- zirconium diboride (#191), AlB2-type phase, under pure shear stress on (0001) along [2-1-10]: r2SCAN volume change (at 1.4% shear strain) 0.0 %, volume change (at 3.5% shear strain) 0.1 %, volume change (at 7% shear strain) 0.6 %, volume change (at 10.5% shear strain) 1.2 %, volume change (at 14% shear strain) 2.2 %, volume change (at 17.5% shear strain) 3.3 %
- aluminum nitride (#186), ordered alloy with S on 1 of 8 N sites, hexagonal wurtzite, P3m1-symmetric Al8N7S cell with no net charge, shear deformation in the (10-10)[-12-10] system, otherwise stress-free: r2SCAN (remark: run without spin, though a magnetic state lies lower at the highest stress) volume change (at 21% shear strain) -1.4 %, volume change (at 22.8% shear strain) -1.8 %, volume change (at 24.5% shear strain) -2.2 %, volume change (at 28% shear strain) -3.4 %
- GaAs (F-43m), ordered alloy with Be on 1 of 8 Ga sites, neutral Ga7BeAs8 cell of symmetry F-43m, in tension along [111], other stresses relaxed: r2SCAN volume change (at 13.1% tensile strain) 8.9 %, volume change (at 13.7% tensile strain) 9.4 %, volume change (at 15% tensile strain) 10.7 %, volume change (at 17.5% tensile strain) 13.0 %
- silicon (#227), relaxed shear on the (111) plane in the [11-2] direction at a fixed hydrostatic pressure of −2 GPa, stress and strain measured from equilibrium at that pressure: r2SCAN volume change (at 42% shear strain) -6.6 %, volume change (at 45.5% shear strain) -7.6 %